Simulation summary

Compound, Symmetry, System, Method, Result
NbV₂In, P4/mmm, -, r2SCAN+rVV10, electronic DOS in a window of about ±0.4 eV centered on the Fermi energy 0.785 states/eV per atom; enthalpy of mixing ΔH_mix from the P4/mmm end members Nb₃In and V₃In 42.72 meV/atom
ZrAuAl, Cmcm, -, PBEsol, electronic DOS in a window of about ±0.4 eV centered on the Fermi energy 0.704 states/eV per atom; frequency of the highest optical mode at Γ in the computed cell 329.8 cm⁻¹
YHfRu2, P4/mmm, -, OFR2, electronic DOS in a window of about ±0.4 eV centered on the Fermi energy 0.502 states/eV per atom
HfScAu₈Zn₂, P-1, -, PBEsol, electronic DOS in a window of about ±0.4 eV centered on the Fermi energy 0.337 states/eV per atom; Hill shear modulus 40.05 GPa; Hill-averaged Young's modulus 110.3 GPa; frequency of the highest optical mode at Γ in the computed cell 235.2 cm⁻¹; enthalpy of mixing ΔH_mix from the C2/m end members HfAu₄Zn and ScAu₄Zn -3.293 meV/atom; Poisson's ratio (Voigt–Reuss–Hill average) 0.377
CrTiTaC₃, Imm2, -, HISS, electronic DOS in a window of about ±0.4 eV centered on the Fermi energy 0.102 states/eV per atom; degree of spin polarisation around E_F 8.99 %; largest local spin magnetic moment μ_spin 2.580 μB
Ba5Sr3Au4, Cm, -, rVV10, electronic DOS in a window of about ±0.4 eV centered on the Fermi energy 0.832 states/eV per atom
RbKN₂F, C2/m, -, LDA, electronic DOS in a window of about ±0.4 eV centered on the Fermi energy 0.356 states/eV per atom; enthalpy of mixing ΔH_mix from the C2/m end members K₂N₂F and Rb₂N₂F 6.26 meV/atom
FeCoGe₄, Cmmm, -, r2SCAN+rVV10, electronic DOS in a window of about ±0.4 eV centered on the Fermi energy 0.240 states/eV per atom; degree of spin polarisation around E_F 68.73 %; largest local spin magnetic moment μ_spin 0.810 μB
Hf₂Ti₃VN₆, P-3m1, -, LDA, electronic DOS in a window of about ±0.4 eV centered on the Fermi energy 0.508 states/eV per atom
InCuTe₂, P-42₁m, on the lattice of ScCuTe2, TPSS, electronic DOS in a window of about ±0.4 eV centered on the Fermi energy 0.497 states/eV per atom
cubic dititanium carbide, -, -, rMS-RPBEl, electronic DOS in a window of about ±0.4 eV centered on the Fermi energy 0.525 states/eV per atom
IrRhPt₄Al₄, C2/m, -, AM05, electronic DOS in a window of about ±0.4 eV centered on the Fermi energy 0.236 states/eV per atom; enthalpy of mixing ΔH_mix from the P-3m1 end members RhPt₂Al₂ and IrPt₂Al₂ 0.244 meV/atom
SrPtGaSn2, Fmm2, -, rSCAN, electronic DOS in a window of about ±0.4 eV centered on the Fermi energy 0.326 states/eV per atom
WIrRh₂, Cmcm, -, LAK, electronic DOS in a window of about ±0.4 eV centered on the Fermi energy 0.643 states/eV per atom
Y₃As₂Se, C2/m, -, revTPSS, electronic DOS in a window of about ±0.4 eV centered on the Fermi energy 0.281 states/eV per atom
Zr4SnGe, Imma, -, r2SCAN, electronic DOS in a window of about ±0.4 eV centered on the Fermi energy 0.732 states/eV per atom
TaNb₂Si₂, P4/mbm, -, r2SCAN, electronic DOS in a window of about ±0.4 eV centered on the Fermi energy 0.505 states/eV per atom; frequency of the highest optical mode at Γ in the computed cell 477.6 cm⁻¹
MgCd2Sc6In3, C2/m, -, PBEsol, electronic DOS in a window of about ±0.4 eV centered on the Fermi energy 0.797 states/eV per atom; Hill shear modulus 33.94 GPa; Hill-averaged Young's modulus 88.06 GPa; frequency of the highest optical mode at Γ in the computed cell 292.1 cm⁻¹; Poisson's ratio (Voigt–Reuss–Hill average) 0.297; polycrystalline longitudinal sound velocity 4.604 km/s
Hf₂TaNbGe₂, Immm, -, HISS, electronic DOS in a window of about ±0.4 eV centered on the Fermi energy 0.321 states/eV per atom
Ta3Ga2B2, Immm, -, r2SCAN, electronic DOS in a window of about ±0.4 eV centered on the Fermi energy 0.334 states/eV per atom
Ir₆Zn₃Al₂Ga, Immm, +1.2% shear strain between [001] and [010], r2SCAN, electronic DOS in a window of about ±0.4 eV centered on the Fermi energy 0.266 states/eV per atom; strain-induced change in total energy 0.812 meV/atom; stress in shear 1.597 GPa
Pt₄Ag, C2/m, -, PBEsol, electronic DOS in a window of about ±0.4 eV centered on the Fermi energy 1.189 states/eV per atom
rock-salt AlAs, Fm-3m, -, LDA, electronic DOS in a window of about ±0.4 eV centered on the Fermi energy 0.373 states/eV per atom
CoNiGa₂Ge₂, P-4m2, -, HSE06, electronic DOS in a window of about ±0.4 eV centered on the Fermi energy 0.359 states/eV per atom; enthalpy of mixing ΔH_mix from the P4/nmm end members CoGaGe and NiGaGe 77.78 meV/atom